Task: estimate the r²SCAN+rVV10 result for CsInSb4 in Fdd2.
Answer: volume 36.0 Å³ per atom

Task: estimate the r2SCAN result for FeRu3Si6 in Pbcn.
Answer: volume 13.2 Å³ per atom